| Formula | Symmetry | System | Method | Remark | Result |
|---|---|---|---|---|---|
| reaction Ni(CO)4* → Ni(CO)3* + CO* on Al/Ni-terminated NiAl(110) precovered with 6.4 CO per nm² | - | in-plane cell area 0.94 nm² | harmonic transition-state theory on r²SCAN+rVV10//rev-vdW-DF2 | the same calculation in rev-vdW-DF2 missed its lab check on clean surfaces' barriers; may be too fast, as any rise to the separated fragments isn't counted | log10 k_fwd (s⁻¹) at 200 °C 9.0; log10 k_fwd (s⁻¹) at 300 °C 9.2; log10 k_fwd (s⁻¹) at 400 °C 9.4 |
| bare amorphous InGaZnO4 | - | C atom (in C3H9Si; bonded to 3 H and Si; one of 3 alike) of reacted SiMe3Cl (split into C3H9Si (on O) and Cl (on Zn)), coverage 0.86 per nm² | r²SCAN ΔSCF on r²SCAN+rVV10 geometries | not checked against measurements; one small patch, and a learned potential made the glass; other products may be lower | C 1s CLS (ref.: C bonded to 3 H and 1 Si in gas-phase TMSCl) 0.08 eV; initial-state part of the C 1s shift (relative to C bonded to 3 H and Si in gaseous SiMe3Cl) 0.89 eV; final-state (screening) part of the C 1s shift (relative to C bonded to 3 H and Si in gaseous SiMe3Cl) -0.81 eV |
| surface-hydroxylated m-HfO2(-111) (2.3 OH_t and 2.3 OH_br per nm²) | - | F atom (bonded to H, and to Hf of the surface; donating an H bond to O) of intact adsorbed HF, adsorbed at an areal density of 0.76/nm² | r²SCAN+rVV10 | at best metastable, as a reacted form is lower | d(F–H) 0.99 angstrom; r(F_ads–Hf_surf) 2.30 angstrom; donated H-bond length (H···O) 1.55 angstrom; height above the topmost non-hydrogen atom of the adsorbate-free surface 0.3 angstrom |
| gaseous Ni(EtCp)F⁻ | - | anion of: (ethylcyclopentadienyl)fluoronickel | ωB97M-V//ωB97X-D3(BJ) | - | multiplicity of the most stable spin state 2 |
| atomic chlorine on clean a-Al2O3 | - | areal density of adsorbates: 0.90 nm⁻² | ωB97M-V//r²SCAN+rVV10 | not checked against measurements; one small patch, and a learned potential made the glass | adsorption energy, defined as E(adsorbate/surface) − E(surface) − E(free adsorbate) -1.34 eV; ΔE_ads relative to ½ Cl2(g) -0.09 eV |
| surface-bound CH3CH2CHC on aluminum-terminated RuAl(100) | - | - | rev-vdW-DF2 | - | nearest surface Al distance from adsorbate C 1.94 angstrom; nearest surface Ru distance from adsorbate C 2.20 angstrom; longest C–C bond in the adsorbed species 1.53 angstrom |
| amorphous SiO2 surface with an OH density of 4.1 nm⁻² | - | reaction Ru(acac)2(CO)2 → Ru(acac)2(CO)* + CO (Ru(acac)2(CO)2 = bis(acetylacetonato)dicarbonylruthenium) at a full inhibitor layer of bis(dimethylamino)dimethylsilane (bound by SiMe2(NMe2)2 + H* → SiC4H12N* + C2H7N; 2.1 per nm²), less one molecule per cell,, A = 1.45 nm² per cell | rev-vdW-DF2//r²SCAN+rVV10 | not checked against measurements; an unconfirmed saddle; one patch of a glass that a learned potential made; the reference layer relaxed to a lower form; the slab has a lower form | ΔE‡ relative to the separated reactants 1.61 eV; reaction barrier from the adsorbed state 2.56 eV; shift of the transition-state energy by the inhibitor, inhibited less uninhibited surface, each at its best site 0.69 eV |
| Pt2Al3 | P-3m1 | 0.2 at.% Pt-rich | PBEsol + transition-state theory with r²SCAN vibrations | the same calculation in r2SCAN missed its lab check on diffusion in compounds; a lower path may exist | activation energy for net-transport (non-tracer) diffusion of whole formula units along the c axis at 300 °C 3.06 eV; log10 Dc of whole formula units (Dc in cm²/s, net transport along c, not tracer) at 100 °C -43.0; log10 Dc of whole formula units (Dc in cm²/s, net transport along c, not tracer) at 300 °C -29.3; log10 Dc of whole formula units (Dc in cm²/s, net transport along c, not tracer) at 400 °C -25.3 |
| polar Pca2₁ phase of ZrO2 with 3.12 cat.% Ga and F on 1.56% of anion sites | - | zero external stress, random alloy modelled by one Zr31GaO63F SQS | r²SCAN+rVV10 | - | ⟨ε^S⟩, static relative permittivity 25.1; long-axis (a) static dielectric constant, strain-clamped 21.4; clamped static relative permittivity along b 26.5; clamped static relative permittivity along the polar axis c 27.2 |
| amorphous indium gallium zinc oxide with an atomic ratio of In:Ga:Zn = 2:3:1 | - | O atom (bonded to 2 Ga and 1 Zn; to 2 Ga and 2 Zn without the defect; 2.59 Å from the defect) at interstitial H (charge -1; as H on metal; nearest metals Zn at 1.6 Å, Ga at 2.6 Å, Ga at 2.7 Å, Ga at 3.1 Å and Ga at 3.1 Å) | DFT (r2SCAN) | such values missed their lab check; a learned potential made the glass; usually not the lowest form at this charge | C_Q (e²qQ/h) of ¹⁷O 4.92 MHz; asymmetry parameter of the nuclear quadrupole interaction 0.69 |
| ZnO | - | F interstitial (F(i)), charge state -1 | DFT (PBEsol) | - | d(F–O) for the 4th–6th nearest O atoms 2.50 angstrom; bond-stretching force constant k between F and its 4th through 6th closest O atoms 3.6 eV/Å² |
| gas-phase reaction e + CCl3O → CCl3 + O⁺ + 2e | - | parent molecule: trichloromethoxy radical | CCSD(T)//ωB97X-D3(BJ) | not checked against measurements | minimum energy thermochemically required for the reaction at 0 K 17.08 eV |
| aqueous [Ga(H2PO2)(H2O)5]²⁺ | - | octahedral, singlet, ligand bound by 1 O; ligand, in any protonation state: hypophosphite | ωB97M-V/SMD//B3LYP-D4 with no outer waters | - | intrinsic atomic orbital (IAO) charge of the Ga atom 1.38 e; Σq_IAO over the H2PO2 ligand -0.52 e; mean IAO fragment charge per aquo ligand 0.23 e; IAO charge on the most positive H 0.455 e |
| 4H-SiC | P63mc | carbon–silicon divacancy (V(C)–V(Si)), 4H polytype, charge 0, spin 1, on the hexagonal site of Si and the quasi-cubic site of C, about Cs symmetry, nucleus: Si with 4 C at 1.83 to 1.90 Å, 1.83 Å from the atom with the most spin, mean of 2 alike | r²SCAN on HSE06 geometries | the ground state is unsure | Voronoi atomic spin population ρ 0.007 electrons |
| the gas-phase addition Mo((CH3)3CN)2(N(CH3)2)2 + H2 → MoH((CH3)3CNH)((CH3)3CN)(N(CH3)2)2 | - | - | ωB97M-V//ωB97X-D3(BJ) | - | Eckart tunneling correction factor for the highest transition state at 100 °C 9.5; Eckart tunneling correction factor for the highest transition state at 200 °C 3.2; Eckart tunneling correction factor for the highest transition state at 300 °C 2.1; Eckart tunneling correction factor for the highest transition state at 400 °C 1.7 |
| short-circuited metal-ferroelectric-metal capacitor of P4mm KNbO3(001) with SrO-terminated SrNbO3(001) as the metal | - | monodomain ferroelectric of 17 cation planes with NbO2 terminations, cubic-perovskite-type SrNbO3 epitaxially strained to it, atomically sharp interfaces | r²SCAN+rVV10 | not checked against measurements | minimum principal strain of the electrode matched to the film (tensile positive) -1.4 %; higher principal epitaxial strain of the electrode on the film (tensile positive) -1.4 % |
| ferroelectric orthorhombic ZrO2 | - | Al at the Zr position (Al(Zr)) | r²SCAN with HSE06 band edges | the host's gap may be too narrow; the carriers probably lie mostly on the host's atoms; this method missed its lab check | (+/−) transition level above the valence band 1.22 eV; (+/−) transition level below the conduction band 4.28 eV |
| gas-phase electron-impact dissociative ionization e + RhH(PF3)2 → RhH(PF3)⁺ + PF3 + 2e | - | - | r²SCAN-D4//ωB97X-D3(BJ) | not checked against measurements | minimum energy thermochemically required for the reaction at 0 K 9.64 eV |
| splitting of the silicon model compound SiH2(OH)-SiH(SiH3)2 at the Si-Si bond by the F⁻ anion in water | - | 1 M etchant, 3 more waters treated explicitly, associative channel | r²SCAN-D4/SMD//B3LYP-D4 | this method missed its lab check | Gibbs free energy of the reactant complex relative to the separated reactants at 25 °C 14.9 kJ mol⁻¹; Gibbs free energy change at 25 °C from the separated reactants to transition state 1 (Si-F bond-forming step) 34.9 kJ mol⁻¹; free-energy difference at 25 °C (first intermediate, an adduct, minus separated reactants) 30.0 kJ mol⁻¹; Gibbs free energy change at 25 °C from the separated reactants to the second intermediate, with the bond broken and a new group bonded to the central atom 17.3 kJ mol⁻¹; G(TS3, H transfer) − G(isolated reactants) at 25 °C 18.4 kJ mol⁻¹; Gibbs energy ΔG of the post-reactive complex relative to the reactants at infinite separation (25 °C) -56.2 kJ mol⁻¹ |
| subsurface interstitial N under the Rh(111) surface | - | 1.8 N atoms/nm², most stable site up to 2.15 Å deep | rev-vdW-DF2 | - | smallest of the three nitrogen vibration frequencies in the rigid-lattice approximation 580 cm-1; vibrational wavenumber of N in the frozen host (intermediate mode of three) 613 cm-1; highest of the three vibrational frequencies of N (host atoms fixed) 614 cm-1 |
| Al(C2H5)2F adsorbed on Al-terminated Al3Ta(110) | - | - | detailed balance with unit sticking on optB88-vdW//rev-vdW-DF2 | the same calculation in rev-vdW-DF2 missed its lab check on binding energies | log10 of the rate constant for desorption in s⁻¹ at 200 °C 0.7; log10 of the rate constant for desorption in s⁻¹ at 300 °C 3.8; log10 of the rate constant for desorption in s⁻¹ at 400 °C 6.0 |
| WC-type TaN | - | Zn-vacancy pair (Zn(Ta)–V(Ta)), lowest-energy state along the hop path | DFT (PBEsol) | a doubtful electronic state; not checked against measurements | minimum principal component of the elastic dipole tensor (positive = expansive) -27.7 eV; middle principal value of the elastic dipole tensor Pij (positive = expands the crystal) -3.2 eV; maximum eigenvalue of the elastic dipole tensor Pij (positive = expansive) -1.0 eV |
| O vacancy near the amorphous HfO2/amorphous In2O3 interface | - | 1.0 Å into the amorphous HfO2 from interface 1, total charge +2, reaction: among the atoms of H in the O vacancy + H on a nearby anion, a step that breaks In-H, Hf-H and O-H and forms In-H, Hf-H and O-H | DFT (r2SCAN) | one path at one site in one model; a more direct path may be much lower; only H's modes are counted; not checked against measurements | ΔZPE of the forward barrier for H -0.065 eV; ΔE_ZPE‡ (forward, D) -0.046 eV; zero-point shift of the backward barrier, protium -0.064 eV; ΔZPE of the reverse barrier with deuterium -0.046 eV; zero-point energy correction to the reaction energy, with hydrogen 0.000 eV; ΔE_ZPE (reaction, D) 0.000 eV |
| Ru(C2H5)(a) → Ru(C2H4)(a) + H(a) on the Ru(10-15) facet | - | - | r²SCAN+rVV10//rev-vdW-DF2 | the same calculation in rev-vdW-DF2 missed its lab check; the barrier may be too low, as DFT didn't follow the whole path | activation energy from the adsorbed reactant 0.28 eV |